DFT results

Q: What does harmonic transition-state theory on r²SCAN+rVV10//rev-vdW-DF2 give for the reaction Ir(CH2CHCHCH2)(Cp)* + O* → Ir(CH2CHCHCH2)* + cyclo[CH(O)CHCHCHCH]* on Ir(211) (remark: the same calculation in rev-vdW-DF2 missed its lab check on barriers; the barrier may be far too high, as the path may not begin at the reactant's lowest pose; DFT didn't follow the whole path)?
A: The log10 of the forward rate constant in s⁻¹ (200 °C, per site at unit coverages) is -26.1, the log10 of the forward rate constant in s⁻¹ (300 °C, per site at unit coverages) is -19.3, the log10 of the forward rate constant in s⁻¹ (400 °C, per site at unit coverages) is -14.6 and the log10 of the backward rate constant in s⁻¹ (300 °C, per site at unit coverages) is -27.3.

Q: What does DFT-PBEsol give for Al on Ta's site in a stack of monoclinic HfO2(001) between TaC(001) electrodes (in the electrode's outer plane at interface 1, at a site bonded to 5 C + 1 O, 7.5×10¹³ per cm²) (remark: one site in one model; includes another atom's leaving its site; another form of the defect shifts it differently; only its sign was checked against measurements)?
A: The shift of the electron barrier (positive if the effective work function rises) is 0.20 eV.

Q: What does dielectric-dependent range-separated hybrid r²SCAN give for Ti on Pt's site in free-standing monolayer 1T-PtSe2 (remark: such values missed their lab check)?
A: The transition level above valence band (+1/0) is 0.26 eV, the transition level below conduction band (+1/0) is 2.21 eV, the transition level relative to the vacuum level (+1/0) is -6.18 eV, the transition level above valence band (0/-1) is 2.15 eV, the transition level below conduction band (0/-1) is 0.33 eV and the transition level relative to the vacuum level (0/-1) is -4.29 eV.

Q: What does harmonic transition-state theory on rev-vdW-DF2 give for the dissociation of adsorbed BHF2 into adsorbed BHF and F on Mo(321) (remark: this method missed its lab check on barriers)?
A: The log10 of the forward rate constant in s⁻¹ (200 °C) is 11.5, the log10 of the forward rate constant in s⁻¹ (300 °C) is 11.7, the log10 of the forward rate constant in s⁻¹ (400 °C) is 11.9, the log10 of the backward rate constant in s⁻¹ (300 °C, per site at unit coverages) is 2.9 and the log10 of the reaction probability per collision from the gas (300 °C) is 0.0.

Q: What does transition-state theory on HSE06-D3(BJ)//r²SCAN+rVV10 give for the reaction Si-H* + Si3H8 → Si-SiH(SiH3)2* + H2 on Si(100)-(2×1), with one H on each dimer atom (1.18 nm² cell, gas at 10 Pa) (remark: r2SCAN+rVV10 missed its lab check on sticking probabilities; with estimated vibrations)?
A: The log10 of the net rate per site in s⁻¹, ignoring competing reactions (150 °C) is -19.5, the log10 of the net rate per site in s⁻¹, ignoring competing reactions (250 °C) is -15.7, the log10 of the net rate per site in s⁻¹, ignoring competing reactions (350 °C) is -13.1 and the log10 of the net rate per site in s⁻¹, ignoring competing reactions (450 °C) is -11.3.

Q: What does r²SCAN+rVV10 give for B3 (zinc blende) GaN substitutionally doped with 8.33 cation% Zn and 8.33 anion% O (fully relaxed, single Ga44Zn4N44O4 SQS) (remark: not checked against measurements)?
A: The energy relative to the wurtzite phase is 8.0 meV per formula unit.

Q: What does DFT-r2SCAN give for one additional O atom incorporated in an amorphous W36Si14N50 matrix (in one cell, at the highest saddle of the easiest endless path, with nearby atoms Si 1.80, W 2.03, W 2.13 Å away) (remark: a learned potential made the glass; no mode is imaginary here, as the unstable one also moves the host)?
A: The vibrational frequency of O in the fixed host (lowest of three modes) is 201 cm⁻¹, the vibrational frequency of O in the fixed host (middle of three modes) is 231 cm⁻¹ and the vibrational frequency of O in the fixed host (highest of three modes) is 641 cm⁻¹.

Q: What does r²SCAN+rVV10 give for the reaction [C2H5O]* + HfCl4 → Cl* + [C2H5O]HfCl3 at a full inhibitor layer of ethanol (bound by EtOH → C2H5O* + ½ H2; 5.4 per nm²), less one molecule per cell, on bare Co(0001) (1.47 nm² cell) (remark: not checked against measurements; other bonds change too; the reference layer relaxed to a lower form)?
A: The reaction energy (from the separated reactants to the adsorbed products) is -1.84 eV and the reaction energy (from the separated reactants to the separated products) is -0.84 eV.

Task: estimate the DFT-r2SCAN result for intermetallic LaIr3 [R-3m].
Answer: lattice constant a (hexagonal axes) 5.386 Å and lattice constant c (hexagonal axes) 26.571 Å

Task: estimate the DFT-r2SCAN result for a Zn atom (bonded to 4 O; 2.81 Å from the defect) at interstitial H (charge +1; as a hydroxyl; nearest metals Zn at 2.5 Å, Zn at 2.7 Å, Zn at 2.8 Å, Ga at 2.8 Å and Ga at 3.1 Å) in amorphous Ga-Zn oxide (Ga:Zn = 1:2) (remark: not checked against measurements; a learned potential made the glass; includes a lasting rearrangement of the glass; without the cell's charged background, about 0.2 eV higher per unit of positive charge; with the core hole its sign may differ).
Answer: initial-state Zn 1s binding-energy shift (relative to its element's mean in the defect-free film) -0.03 eV and initial-state Zn 1s binding-energy shift (relative to the same atom without the defect) -0.10 eV

Q: What does PBE0-D3(BJ) give for the gas-phase reaction CoCp2 + H2O → CoCp(OH) + CpH (remark: not checked against measurements; a ground state's spin is unsure; the products need a change of spin; the barrier from the reactants' complex may be much higher)?
A: The activation enthalpy at 298 K (one step, from separated reactants) is 106.6 kJ/mol and the activation entropy at 298 K and 1 bar (one step, from separated reactants) is -139 J/(mol K).

Q: What does PBE0-D3(BJ) on r²SCAN+rVV10 geometries give for one triplet O2 molecule in amorphous organosilicate dielectric (SiCOH) containing one -CH3 group per silicon atom (simulated as Si22C22O33H66) (in the limiting constriction of one cell, whose centre lies 2.02 Å from the nearest atom of the undistorted network, shortest contact 2.43 Å for O···H) (remark: not checked against measurements; the glass is a bond-switching model; the search can miss sites where the gas takes an electron or reacts; a lower path may be missing)?
A: The barrier to permeation (highest point of the easiest path through the glass, relative to the free gas) is 0.21 eV and the barrier to diffusion (highest point of the easiest path through the glass, relative to the lowest site) is 0.37 eV.

Q: What does optB88-vdW//rev-vdW-DF2 give for Al(C2H5)Cl2* → AlCl2* + C2H5* on Al-terminated Al3Ta(110) (remark: this method puts whole depositions too far uphill)?
A: The reaction energy (each species adsorbed separately) is 0.61 eV.

Q: What does r²SCAN ΔSCF on HSE06 geometries give for a Si atom (bonded to 3 Si at 2.35 to 2.39 Å; 0.0 Å from the defect's centre; 0.3 Å into the Si from the interface) at a Si dangling bond (backed by three Si) (charge -1; 0.3 Å into the Si from the interface) in a stack of HfSiO4/Si(001) (remark: atoms' shifts narrowly missed their lab check; one small model of the interface; the frozen core made Si's shifts 12% too large in test molecules)?
A: The core-level Si 2p binding-energy shift (relative to the mean line inside the Si without the defect) is -1.38 eV.

Task: estimate the DFT (LDA) result for rutile TiO2 with 2 La_Ti and 1 V_O per 8-f.u. cell (pseudomorphic (101) film on MoO2, lowest-energy arrangement identified, space group P1, parent rutile axes, single-domain constant-strain response at 0 K) (remark: the same calculation in r2SCAN+rVV10 missed its lab check; the rutile cell is probably only metastable; the rutile cell is partly reconstructed; for one orientation of the dopants; undoped rutile TiO2 comes out much too soft).
Answer: permittivity between fields of ±1 MV/cm (normal to the film) 27.2, polarization induced by 1 MV/cm (normal to the film) 2.32 μC/cm² and energy density stored at 1 MV/cm (normal to the film) 1.16 J/cm³

Q: What does PBEsol on r²SCAN geometries give for an interstitial Ca atom in organosilicate glass (SiCOH) with 25% CH2 bridges (q = +2, mean over supercells) (remark: not checked against measurements; the glass is a bond-switching model)?
A: The barrier to migrate 10 Å from its lowest site is 1.49 eV.

Q: What does r²SCAN+rVV10 give for a shorted capacitor of tetragonal (P4mm) PbTiO3 (001) between SrO-ended SrRuO3(001) electrodes (17 cation planes thick, ending in TiO2, cubic perovskite SrRuO3 strained to fit the film, abrupt single-domain model, with Hf in place of all the outermost cations at its top interface, polarized toward the top interface, at the interface that the polarization points away from) (remark: not checked against measurements)?
A: The areal density of contacts from the film's Ti to the electrode's Sr is 26.6 per nm², the shortest length of contacts from the film's Ti to the electrode's Sr is 3.36 Å, the mean length of contacts from the film's Ti to the electrode's Sr is 3.36 Å, the areal density of contacts from the film's Pb to the electrode's Sr is 6.6 per nm², the shortest length of contacts from the film's Pb to the electrode's Sr is 4.03 Å and the mean length of contacts from the film's Pb to the electrode's Sr is 4.03 Å.

Q: What does r²SCAN + a Boltzmann size-effect model give for MgNi2Sn [Fm-3m] ((110) top surface, current in that plane and perpendicular to [1-10], single crystal with fully diffuse surfaces) (remark: not checked against measurements; its bulk resistivity comes from a calculation that missed its lab check)?
A: The thin-film resistivity at 295 K (5 nm thick) is 16.6 μΩ cm, the thin-film resistivity at 295 K (10 nm thick) is 13.1 μΩ cm and the thin-film resistivity at 295 K (20 nm thick) is 11.0 μΩ cm.

Task: estimate the binary-encounter-Bethe (BEB) theory on Hartree-Fock orbitals with an ωB97M-V threshold result for gaseous SF5 (name: sulfur pentafluoride) (remark: not checked against measurements).
Answer: total electron-impact ionization cross section at 12 eV 0.0141 Å², total electron-impact ionization cross section at 15 eV 0.102 Å², total electron-impact ionization cross section at 20 eV 0.361 Å², total electron-impact ionization cross section at 30 eV 2.22 Å², total electron-impact ionization cross section at 50 eV 4.80 Å² and total electron-impact ionization cross section at 70 eV 6.07 Å²

Task: estimate the ωB97M-V/C-PCM//B3LYP-D4 result for the aqueous cleavage of the P-O bond of PO(OH)2-OSi(OH)3 (a cluster model of phosphosilicate glass) by OH⁻ (3 further explicit waters, etchant at 1 mol/L, direct path with no adduct) (remark: this method missed its lab check).
Answer: Gibbs energy barrier at 25 °C (largest rise from the reactants or any minimum reached first) 128.2 kJ/mol and log10 of the Eyring rate per bond in s⁻¹ (25 °C, 1 mol/L of etchant) -9.7

Q: What does scalar-relativistic MP2 give for the isolated neutral S–Ru diatomic system (lowest-energy state found, with respect to the isolated atoms) (remark: not checked against measurements)?
A: The interaction energy (0.3 Å apart) is 5043.1 eV, the interaction energy (0.35 Å apart) is 3515.2 eV, the interaction energy (0.4 Å apart) is 2471.1 eV, the interaction energy (0.45 Å apart) is 1760.9 eV, the interaction energy (0.5 Å apart) is 1290.3 eV and the interaction energy (0.6 Å apart) is 740.0 eV.

Q: What does ωB97M-V//ωB97X-D3(BJ) give for the electron-induced dipolar dissociation of gaseous TiFCl into F⁻ and TiCl⁺ (remark: not checked against measurements)?
A: The thermochemical threshold energy at 0 K is 9.96 eV.

Q: What does r²SCAN on r²SCAN+rVV10 geometries give for the reaction Si-CH3 + H2O → Si-OH + CH4 of one molecule with one Si-CH3 bond in OSG network (SiCOH) of composition Si30C10O55H30 with a third as many CH3 groups as silicon atoms (at one 1.83 Å bond picked as typical, with the attacked Si bonded to O at 1.61, O at 1.62, O at 1.64 and C at 1.83 Å, and the leaving C to 3 H and 1 Si at angles of 110°, 111° and 112° to the bond) (remark: the same calculation in r2SCAN+rVV10 missed its lab check on reaction energies; the glass is a bond-switching model)?
A: The reaction energy (from the free gas and the empty glass, with the by-product removed to the gas, negative if favourable) is -1.21 eV.

Task: estimate the HISS result for nitrogen substituting for oxygen in amorphous indium gallium zinc oxide (In:Ga:Zn = 3:2:1) (In–O bond distances of 2.08, 2.13 and 2.27 Å at this oxygen site before the defect is introduced) (remark: a learned potential made the glass; not checked against measurements, and a related check on crystals missed; one site in one model).
Answer: transition level below conduction band (+1/-1) 1.07 eV and transition level above valence band (+1/-1) 2.25 eV